DFT results

Crystal  System  Method  Remark  Result
Si(100)-(2×1), with one Cl on each dimer atom  etch step (*Si)2(*SiCl)SiCl + H(g) → (*Si)(*SiCl)SiHCl + *Si• (H• breaking the Si-Si back bond), 1.18 nm² cell  transition-state theory on HSE06-D3(BJ)//r2SCAN+rVV10 with a ωB97M-V cluster correction  r2SCAN+rVV10 missed its lab check on barriers; semilocal DFT tends to lower or remove radicals' barriers; the saddle may be that of another motion  lg(r/s⁻¹) per free surface site at 25 °C, starting from the gas at a pressure of 1 Torr 4.1; lg(r/s⁻¹) per free surface site at 250 °C, starting from the gas at a pressure of 1 Torr 4.7; lg(r/s⁻¹) per free surface site at 600 °C, starting from the gas at a pressure of 1 Torr 5.0
α-phase Al₂O₃(0001) surface after hydroxylation, with an areal density of bridging OH of 15.3 nm⁻²  reaction O-H* + VOCl3 → O-VOCl2* + HCl (first ligand exchange), 1.37 nm² supercell  transition-state theory on ωB97M-V//r2SCAN+rVV10  r2SCAN+rVV10 missed its lab check on barriers; a higher saddle may lie on the way; the products lie above the transition state; the saddle covers only a later part of the step  log rate (base 10, s⁻¹ per free site) with the gas at 1 Torr as the initial state, at 400 °C 4.4; log10 of the rate constant in s⁻¹ from the start of the path at 100 °C 9.3; log10 of the rate constant in s⁻¹ from the start of the path at 200 °C 10.1; log10 of the rate constant in s⁻¹ from the start of the path at 300 °C 10.6; log10 of the rate constant in s⁻¹ from the start of the path at 400 °C 10.9
SiO₂ (amorphous, F coverage 4.1 nm⁻²)  etch step (*O)SiF3 + FNO(g) → *ONO + SiF4(g) (FNO breaking the last Si-O back bond; once the site has reacted with 2 HF), initial d(Si-F) = 1.56, 1.57, 1.57 Å and d(Si-O) = 1.60 Å at the reacting Si, 1.60 Å bond broken, cell area 1.45 nm²  transition-state theory on r2SCAN+rVV10  this method missed its lab check on barriers; a lower path may exist; one patch of a glass that a learned potential made; one site of one small amorphous model; the products lie above the transition state; the surface is metastable, as it has a lower form  log10 of the rate of passage through the TS in s⁻¹ per free site from the gas-phase reactant at 1 Torr and 25 °C -2.1; log10 of the rate of passage through the TS in s⁻¹ per free site from the gas-phase reactant at 1 Torr and 250 °C -1.1; log10 of the rate of passage through the TS in s⁻¹ per free site from the gas-phase reactant at 1 Torr and 600 °C -0.4; log base 10 of the per-second reaction rate constant of the adsorbed species at 25 °C 2.4; log base 10 of the per-second reaction rate constant of the adsorbed species at 250 °C 5.8; log base 10 of the per-second reaction rate constant of the adsorbed species at 600 °C 7.6
H-covered Ge(111) with one adatom bound to each topmost Ge  etch step (*Ge)Ge(OH)3 + HCl(g) → *GeH + GeCl(OH)3(g) (HCl breaking the last Ge-Ge back bond), cell area 1.25 nm²  transition-state theory on r2SCAN+rVV10  this method missed its lab check on barriers  log10 of the rate of passage through the TS in s⁻¹ per free site from the gas-phase reactant at 1 Torr and 25 °C -16.1; log10 of the rate of passage through the TS in s⁻¹ per free site from the gas-phase reactant at 1 Torr and 250 °C -8.6; log10 of the rate of passage through the TS in s⁻¹ per free site from the gas-phase reactant at 1 Torr and 600 °C -4.5; log base 10 of the per-second reaction rate constant of the adsorbed species at 25 °C -13.0; log base 10 of the per-second reaction rate constant of the adsorbed species at 250 °C -2.4; log base 10 of the per-second reaction rate constant of the adsorbed species at 600 °C 3.3
β-Si3N4(0001) with 6.0 NH2 and 6.0 NH per nm²  reaction N-SiH2(SiH3)* + NH3 → N-SiH2(NH2)* + SiH4 (co-reactant's ligand exchange; following N-H* + Si3H8 → N-SiH2(SiH3)* + SiH4; the grafted Si is bonded to one NH of the surface), 1.50 nm² cell  transition-state theory on rev-vdW-DF2//r2SCAN+rVV10  r2SCAN+rVV10 missed its lab check on barriers  lg(r/s⁻¹) per vacant site for reaction from the gas phase at 100 °C and 1 Torr -10.8; lg(r/s⁻¹) per vacant site for reaction from the gas phase at 200 °C and 1 Torr -8.4; lg(r/s⁻¹) per vacant site for reaction from the gas phase at 300 °C and 1 Torr -6.7; lg(r/s⁻¹) per vacant site for reaction from the gas phase at 400 °C and 1 Torr -5.6; base-10 log of the elementary-step rate constant, in s⁻¹, from the adsorbed initial state at 100 °C -3.1; base-10 log of the elementary-step rate constant, in s⁻¹, from the adsorbed initial state at 200 °C -0.1
bare α-MoO3(010)  etch step F2(g) → F (near the surface, with no covalent bond to it) + F (on 1 Mo) (F2 breaking its F-F bond), 1.29 nm² cell  transition-state theory on r2SCAN+rVV10  not checked against measurements; the slab may be too thin  lg(r/s⁻¹) per free surface site at 25 °C, starting from the gas at a pressure of 1 Torr -7.7; lg(r/s⁻¹) per free surface site at 250 °C, starting from the gas at a pressure of 1 Torr -3.3; lg(r/s⁻¹) per free surface site at 600 °C, starting from the gas at a pressure of 1 Torr -0.9; log10 of the kinetic constant in s⁻¹ for the adsorbed molecule passing over the barrier at 25 °C -0.7